the aqueous cleavage of the Ge-H bond of Ge(OH)3-H by F⁻, 3 further explicit waters, etchant at 1 mol/L, associative path; LC-ωPBE-D3(BJ)/SMD//B3LYP-D4 (remark: this method missed its lab check; the change with temperature is unreliable; ωB97M-V's barriers for Ge and SiGe are far above those from measured etch rates); lg(k/s⁻¹) per bond from Eyring theory at 80 °C and c(etchant) = 1 mol/L: -12.0
hydroxylated (-111) surface of monoclinic HfO$_2$ with 2.3 terminal OH/nm² and 2.3 bridging OH/nm², loss peak (mostly the O-H stretch of hydrogen-bonded OH bonded to two Hf) in the infrared difference spectrum (after less before, reacting groups only, field normal to the surface, 20 cm-1 line width) of the step O-H* + HfBr4 → O-HfBr3* + HBr, cell area 1.3 nm²; r²SCAN+rVV10 (remark: not checked against measurements; the product may have lower forms); I$_{IR}$ lost per cell (one line of equal height): 75 km/mol
otherwise H-passivated Si(001)-(2×1) surface, band of the Ge-Cl stretch of Cl bonded to Ge (one mode per cell) at the reacting site after the step SiH3Cl(g) → SiH3* + Cl* (at the two atoms of one dimer (bare Ge and bare Ge)), cell area 2.4 nm²; DFT (PBEsol) (remark: the product may have lower forms); vibrational frequency in the harmonic approximation: 368 cm^-1
gas-phase dissociation Ti(C5Me5)(OMe)3 → Ti(OMe)3 + C5Me5; r²SCAN-D4//ωB97X-D3(BJ) (remark: not checked against measurements); BDE at 0 K: 2.96 eV
ZrO2 in P42/nmc, interstitial Pd; DD-RSH-CAM (remark: a lower state may be missing; this method missed its lab check on levels); zero-phonon transition energy for hole capture by the q = +1 defect: 3.48 eV; Franck–Condon relaxation energy on hole trapping by the +1 charge state: 1.66 eV; mean phonon energy ħω for hole capture at q = +1: 55 meV; lower limit on the Huang–Rhys factor for hole capture by a center of charge +1: 30.0; ΔE$_b$ (classical, nonradiative hole capture, q = +1): 0.50 eV; luminescence band maximum for radiative capture of a hole by the defect with charge +1: 1.82 eV
polar orthorhombic (Pca21) Hf0.5Zr0.5O2 with Y on 6.25% of the cation sites and compensating vacancies on 1.56% of the O sites, (111) film at +2% biaxial strain, one quasi-random Hf15Zr15Y2O63 cell, uniform polarization reversal through the tetragonal structure; r²SCAN+rVV10; average anion displacement relative to the cations: 0.487 angstrom; effective charge per anion over the polarization reversal path: -1.95 e
SiHCl$_3$* -> SiHCl$_2$* + Cl* on δ-Ni$_2$Si(100) with Ni termination, in the b < a < c setting; RPBE//rev-vdW-DF2 (remark: not checked against measurements); energy change of the surface reaction, each species adsorbed on its own: -0.44 eV
NiSi (nickel silicide) in Pnma, No. 62, point defect Na$_\text{Ni}$; DFT (r2SCAN) (remark: not checked against measurements); dissolution energy of Na with elemental bulk Na and Ni as reference states: 4.34 eV
bare anatase TiO2(101), O atom (bonded to H and C, and to Ti of the surface) of intact adsorbed MeOH, coverage 0.86 per nm²; HSE06 ΔSCF on r²SCAN+rVV10 geometries; O 1s binding energy (referenced to the vacuum level of the adsorbate-free surface, calibrated to one measured line): 539.29 eV; O 1s relative binding energy (substrate line set to zero): 3.65 eV
SiHN(C(CH3)(NCH(CH3)2))(CH(CH3)2) adsorbed on Co/Si-terminated CoSi(100); optB88-vdW//rev-vdW-DF2 (remark: the same calculation in rev-vdW-DF2 missed its lab check); ΔE$_{form}$ (ref. CH$_4$(g), NH$_3$(g), SiH$_4$(g), H$_2$(g)): 4.36 eV
Si solute atom at the [001] symmetric tilt Σ5 (210) grain boundary in face-centred cubic Cu, replacing Cu at the most open boundary site, coverage of one solute atom per 0.86 nm²; DFT (r2SCAN) (remark: this method missed its lab check); energy of the segregated solute minus that of the solute on a substitutional site in bulk Cu: 0.07 eV
amorphous Ta2O5 with 4.7 OH per nm², reaction O-H* + MoO2Cl2 → O-MoO2Cl* + HCl at a full inhibitor layer of trimethoxy(propyl)silane (bound by Si(nPr)(OMe)3 + H* → SiC5H13O2* + CH4O; 1.6 per nm²), 1.27 nm² cell, gas at 10 Pa; transition-state theory on rev-vdW-DF2//r²SCAN+rVV10 (remark: not checked against measurements; one patch of a glass that a learned potential made; the slab has a lower form; with estimated vibrations); log10 of the net turnover frequency in s⁻¹ at 250 °C, neglecting competing reactions: 0.6; log10 of the net turnover frequency in s⁻¹ at 400 °C, neglecting competing reactions: 0.3; log10 of the net turnover frequency in s⁻¹ at 550 °C, neglecting competing reactions: 0.2